monoclinic In10CdCo5 (space group P2/m, monoclinic) by r2SCAN+DMFT at 600 K with a fixed double counting (remark: with mostly assumed scattering) => paramagnet's power factor at 600 K by DMFT 4.5 μW/(cm K²), paramagnet's electronic thermal conductivity at 600 K by DMFT 7.1 W/(m K)
orthorhombic FeMnMo2B3 (space group Cmcm, orthorhombic), double counting: fixed, bands: r2scan, kelvin: 600 by r2SCAN+DMFT at 600 K with a fixed double counting (remark: with mostly assumed scattering) => paramagnet's power factor at 600 K by DMFT 0.0 μW/(cm K²), paramagnet's electronic thermal conductivity at 600 K by DMFT 20.8 W/(m K)
triclinic Fe3Mg2GeSi2N8 (space group P1, triclinic) by r2SCAN+DMFT at 600 K with a fixed double counting (remark: sensitive to the assumed scattering) => paramagnet's power factor at 600 K by DMFT 0.0 μW/(cm K²)
rhombohedral Fe14MnTi6Si7 (space group R-3, rhombohedral), double counting: fixed, bands: r2scan, kelvin: 600 by r2SCAN+DMFT at 600 K with a fixed double counting (remark: sensitive to the assumed scattering) => paramagnet's power factor at 600 K by DMFT 9.5 μW/(cm K²)
rhombohedral PtNiO2 (space group R-3m, rhombohedral), u: 6.0, double counting: following, bands: r2scan, kelvin: 600 by r2SCAN+DMFT at 600 K with U = 6 eV (remark: with mostly assumed scattering) => paramagnet's power factor at 600 K by DMFT 0.1 μW/(cm K²), paramagnet's electronic thermal conductivity at 600 K by DMFT 64.4 W/(m K)
trigonal Mo2CrBa2KO9 (space group P-3m1, trigonal), double counting: following, bands: r2scan, kelvin: 600 by r2SCAN+DMFT at 600 K (remark: with mostly assumed scattering) => paramagnet's power factor at 600 K by DMFT 7.7 μW/(cm K²), paramagnet's electronic thermal conductivity at 600 K by DMFT 5.3 W/(m K)
trigonal Fe4Mn3VTiSi3 (space group P3m1, trigonal), j: 0.95, double counting: fixed, bands: r2scan, kelvin: 600 by r2SCAN+DMFT at 600 K with J = 0.95 eV and a fixed double counting (remark: with mostly assumed scattering) => paramagnet's power factor at 600 K by DMFT 2.2 μW/(cm K²), paramagnet's electronic thermal conductivity at 600 K by DMFT 2.0 W/(m K)
Ti3MnCo4Sn3Sb (space group P-43m), double counting: fixed, bands: r2scan, kelvin: 600 by r2SCAN+DMFT at 600 K with a fixed double counting (remark: with mostly assumed scattering) => paramagnet's power factor at 600 K by DMFT 7.3 μW/(cm K²), paramagnet's electronic thermal conductivity at 600 K by DMFT 5.1 W/(m K)
DyMnNi4 (space group F-43m), double counting: fixed, bands: r2scan, kelvin: 600 by r2SCAN+DMFT at 600 K with a fixed double counting (remark: with mostly assumed scattering) => paramagnet's power factor at 600 K by DMFT 5.6 μW/(cm K²), paramagnet's electronic thermal conductivity at 600 K by DMFT 15.8 W/(m K)
rhombohedral Fe7Ti6 (space group R-3, rhombohedral), double counting: fixed, bands: r2scan, kelvin: 600 by r2SCAN+DMFT at 600 K with a fixed double counting (remark: with mostly assumed scattering) => paramagnet's power factor at 600 K by DMFT 2.3 μW/(cm K²), paramagnet's electronic thermal conductivity at 600 K by DMFT 14.5 W/(m K)
monoclinic Co3ZrGe2 (space group C2/m, monoclinic) by r2SCAN+DMFT at 600 K with a fixed double counting (remark: with mostly assumed scattering) => paramagnet's power factor at 600 K by DMFT 0.0 μW/(cm K²), paramagnet's electronic thermal conductivity at 600 K by DMFT 10.1 W/(m K)
CoPt8 (space group I4/mmm), double counting: fixed, bands: r2scan, kelvin: 600 by r2SCAN+DMFT at 600 K with a fixed double counting (remark: with mostly assumed scattering) => paramagnet's power factor at 600 K by DMFT 0.0 μW/(cm K²), paramagnet's electronic thermal conductivity at 600 K by DMFT 73.9 W/(m K)
orthorhombic V2MnSr3O8 (space group Pmc21, orthorhombic), double counting: following, bands: pbesol, kelvin: 600 by PBEsol+DMFT at 600 K (remark: with mostly assumed scattering) => paramagnet's power factor at 600 K by DMFT 0.5 μW/(cm K²), paramagnet's electronic thermal conductivity at 600 K by DMFT 4.7 W/(m K)